## Sn2AuNaCl6 (space group Pa-3)
r2SCAN meta-GGA results
calculated least direct gap: 3.53 eV

## Al4Au4Ba3 (space group Immm), (001)-oriented surface
r2SCAN meta-GGA results
surface energy: 0.75 J/m2